[PBE+D3(BJ)] AuSbPCl [P3m1]: formation energy = 0.01 eV/atom